First-principles data

Calculations on K3RbCl4F4 in Amm2 with HSE03 yield an isotropic shear modulus μ (Hill approximation) of 6.62 GPa, a polycrystalline Young's modulus (Hill) of 17.87 GPa, an ω_max(Γ) of the simulation cell of 486.3 1/cm, a ΔE_mix vs. I4/mmm RbClF and I4/mmm KClF of 3.953 meV/atom, a ν_H of 0.350 and a longitudinal sound velocity v_l (polycrystalline) of 3.413 km/s.
Calculations on zircon-type CaCrO4 (under 2.5 GPa pressure) with PET-OMAD-S (machine-learned potential) yield an isotropic shear modulus μ (Hill approximation) of 31.46 GPa, a polycrystalline Young's modulus (Hill) of 84.46 GPa, an elastic stiffness coefficient c11 of 166.8 GPa, an elastic stiffness coefficient c12 of 32.32 GPa, an elastic stiffness coefficient c13 of 53.38 GPa and an elastic stiffness coefficient c33 of 200.2 GPa.